Simulation summary

| Compound | Symmetry | Method | Heat of formation [eV per atom] |
|---|---|---|---|
| NaCaY2F9 | No. 147 | r²SCAN0 | -4.32 |